r2SCAN+rVV10 predicts that ScAgS2 [P-3m1, trigonal] has a hole conductivity effective mass (directional harmonic mean) of 0.377 m₀. BEEF-vdW predicts that BaMgAl3 [F222] has an average volume per atom of 25.1 Å^3/atom.